Simulation summary

When the (001) surface of CsI2Br in Pnma (4.8 Å film) is calculated with HSEsol, the EA is 3.63 eV.
When the ordered Sn0.4Ge0.6S0.4Se0.6(010) surface in #8 (7.9 Å thick) is calculated with hybrid DFT (HSE06), the EA is 3.69 eV.